Computed values

An O atom (neighbours Ga at 1.90 Å (which has 3 O), Zn at 1.97 Å (4 O), In at 2.19 Å (5 O), In at 2.32 Å (5 O); 2.32 Å from the defect) at an O vacancy (charge +1; the missing O was bonded to 1 In, 1 Ga and 2 Zn; nearest metals Ga at 1.6 Å, In at 2.1 Å, Zn at 2.5 Å, Zn at 2.5 Å and Zn at 3.7 Å) in a-InGaZnO₄ model prepared by cooling at 3 K/ps was studied in r2SCAN (remark: a learned potential made the glass; this form is never the stable one in HSE06), where its net s spin on the atom (in its PAW sphere) equals 0.008 electrons and its net p spin on the atom (in its PAW sphere) equals 0.052 electrons.